DFT results

Q: What does r2SCAN give for HfO₂:Sc (6.25 cat%) in the monoclinic P21/c phase with compensating V_O on 1.56% of sites (in-plane cell vectors of the polar phase's (111) plane scaled by -3% biaxial strain, own orientation of lowest energy, one special quasi-random Hf₃₀Sc₂O₆₃ cell) (remark: not checked against measurements; the monoclinic phase is strongly distorted)?
A: The energy referenced to the polar Pca21 film is -28.6 meV per formula unit.

Q: What does r2SCAN give for orthorhombic antipolar Hf₀.₅Zr₀.₅O₂ (space group No. 61, Pbca) containing strontium on 3.12% of its cation sites and charge-balancing oxygen vacancies on 1.56% of its O sites (in-plane cell vectors of the polar phase's (111) plane scaled by -2% biaxial strain, own orientation of lowest energy, one special quasi-random Zr₁₆Hf₁₅SrO₆₃ cell) (remark: not checked against measurements)?
A: The energy referenced to the polar Pca21 film is -22.0 meV per formula unit.

Task: estimate the r²SCAN+rVV10 result for Hf₀.₅Zr₀.₅O₂ with the tetragonal P42/nmc structure (in-plane cell vectors of the polar phase's (101) plane scaled by -1% biaxial strain, own orientation of lowest energy, one special quasi-random Hf₁₆Zr₁₆O₆₄ cell) (remark: this method missed its lab check).
Answer: energy referenced to the polar Pca21 film 56.3 meV per formula unit

Q: What does LDA give for the tetragonal (P42/nmc) phase of Hf₀.₅Zr₀.₅O₂ doped with Ba on 3.12% of cation sites, with 1.56% of the O sites vacant for charge compensation (in-plane cell vectors of the polar phase's (001) plane scaled by +3% biaxial strain, own orientation of lowest energy, one special quasi-random Zr₁₆Hf₁₅BaO₆₃ cell) (remark: the same calculation in r2SCAN+rVV10 missed its lab check; the tetragonal cell is distorted, and is tetragonal only on average)?
A: The energy referenced to the polar Pca21 film is 49.7 meV per formula unit.